| compound | symmetry | method | result |
|---|---|---|---|
| AuCu3-type YbTl3 | - | DFT (PBEsol) | coherence length without defects 2838 nm; product of λ and the phonons' mean square energy 23 meV²; London penetration depth without defects 35 nm; logarithmic mean energy of the phonons that couple 6.2 meV |
| tetragonal KNi2Po2 | #139 | DFT (r2SCAN) | energy of formation -0.2 eV/atom |
| monoclinic sodium yttrium fluoride Na3YF6 | #7 | DFT (r2SCAN) | volume 14 Å³/atom |
| monoclinic SO3 | #14 | DFT (r2SCAN) | electronic permittivity 2.47 |
| rhombohedral HfZr3OCl4 | #160 | r²SCAN+rVV10 | net moment 0.0 μB/atom |
| hexagonal barium nickel silicide BaNi2Si | #194 | DFT (r2SCAN) | volume 20 Å³/atom |
| SeO2 | P212121 | r²SCAN+rVV10 | energy above competing phases 20 meV/atom |
| tetragonal Lu-Ru-Tl compound Lu2RuTl | #123 | DFT (r2SCAN) | net moment 0.0 μB/atom |